Computed values

[PBEsol] CdSn4Te5 in I4: E_f = -0.28 eV atom⁻¹
[MACE-MPA-0 (machine-learned potential)] Co5Ag2Cu in P3m1: E_f = 0.25 eV atom⁻¹
[PBEsol] Hf2VTa6C6 in Immm: E_f = -0.65 eV atom⁻¹
[PBEsol] Au2AgSn4 in R-3m: E_f = -0.14 eV atom⁻¹
[PBEsol] LaBiO3 in P21/c: E_f = -2.29 eV atom⁻¹
[LAK] ScInAl6N8 in C2/m (remark: doubtful: it includes the strain energy of another functional's geometry): E_f = -1.18 eV atom⁻¹
[PET-OMat-S (machine-learned potential)] FeCo4Ga5 in P4/mmm: E_f = -0.23 eV atom⁻¹
[MACE-MPA-0 (machine-learned potential)] Ca3PdZn8 in C2/m: E_f = -0.35 eV atom⁻¹
[r2SCAN] CaPtGe in P213: E_f = -0.94 eV atom⁻¹
[HSE06] NbPt2S3Te3 in Cm (remark: doubtful: it includes the strain energy of another functional's geometry): E_f = -0.44 eV atom⁻¹
[vdW-DF2] TiTaNbRu3 in P4mm (remark: doubtful: it includes the strain energy of another functional's geometry): E_f = -0.39 eV atom⁻¹
[LDA] SrAgCu in P-6m2 (remark: doubtful: it includes the strain energy of another functional's geometry): E_f = -0.09 eV atom⁻¹
[WC] LuVO3 in Pnma (remark: doubtful: it includes the strain energy of another functional's geometry): E_f = -3.07 eV atom⁻¹
[r2SCAN] Ti6CoRu7Al2 in C2: E_f = -0.83 eV atom⁻¹
[PBEsol] MgIn2 in P-62m: E_f = -0.05 eV atom⁻¹
[PET-OMAD-S (machine-learned potential)] Au3InAl in P21/m: E_f = -0.25 eV atom⁻¹
[r2SCAN] Rb2Ni3S4 in Fmmm: E_f = -0.90 eV atom⁻¹
[PET-MAD-S 1.6 (machine-learned potential)] Cs4H2FBr in Pmmm: E_f = -1.34 eV atom⁻¹
[SevenNet-0 (machine-learned potential)] CaNiGe in P4/nmm: E_f = -0.58 eV atom⁻¹
[rev-vdW-DF2] CaPS3 in C2/m: E_f = -1.14 eV atom⁻¹
[LDA] SrCa2N2 in P-3m1 (remark: doubtful: it includes the strain energy of another functional's geometry): E_f = -0.98 eV atom⁻¹
[HSE06] AuBiTe in P213 (remark: doubtful: it includes the strain energy of another functional's geometry): E_f = -0.07 eV atom⁻¹
[PBEsol] Sc2Co3Cu4 in Fmmm: E_f = -0.24 eV atom⁻¹
[N12] Li4SnPbI8 in P-1 (remark: doubtful: it includes the strain energy of another functional's geometry): E_f = -0.85 eV atom⁻¹